Calculations on a surface Co atom (bonded to 9 Co, and to Si of the adsorbate; level with the adsorbate-free surface's top heavy atom) beside reacted SiI4 (split into Si (on Co) and 4 × I (on Co)) on clean (0001) surface of cobalt (surface concentration Γ = 1.19 nm⁻²) with RPBE ΔSCF on r2SCAN+rVV10 geometries (remark: its lab check passed, but had no case like this; other products may be lower; about the mean of a spin-split line) yield a core-level Co 2p3/2 binding-energy shift (relative to the substrate's own line) of -0.11 eV.